DFT results

GaZrTe [P-3m1] / r2SCAN+rVV10 / ΔEf -0.8 eV atom⁻¹
Cs3ZnCl5 [P2221] / r2SCAN+rVV10 / ΔEf -2.0 eV atom⁻¹
NaGa3O2F6 [P-3m1] / r2SCAN0 / ΔEf -2.8 eV atom⁻¹
Cm2Mn2Ga [Immm] / r2SCAN / ΔEf -0.2 eV atom⁻¹
Al3PS3 [Cc] / r2SCAN+rVV10 / ΔEf -1.1 eV atom⁻¹
NaBaBO3 [C2/m] / r2SCAN / ΔEf -2.7 eV atom⁻¹
SnOsS [P21/c] / r2SCAN+rVV10 / ΔEf -0.1 eV atom⁻¹
CdIn2Te4 [R-3m] / r2SCAN+rVV10 / ΔEf -0.4 eV atom⁻¹
ThCoAl [P-62m] / PBE / ΔEf -0.5 eV atom⁻¹
AuBe2N [P-3m1] / r2SCAN / ΔEf -0.7 eV atom⁻¹
Mg2NiFeO4 [Cc] / PBE+U / ΔEf -2.1 eV atom⁻¹
NaLuTe2 [Fd-3m] / PBE / ΔEf -1.3 eV atom⁻¹
FeIrGeAs [P21/m] / r2SCAN / ΔEf -0.2 eV atom⁻¹
Cs3Pd6Se8 [Amm2] / r2SCAN / ΔEf -0.7 eV atom⁻¹
TiMn6Ge6 [P-62m] / r2SCAN / ΔEf -0.1 eV atom⁻¹
TlPbF6 [Amm2] / r2SCAN / ΔEf -2.1 eV atom⁻¹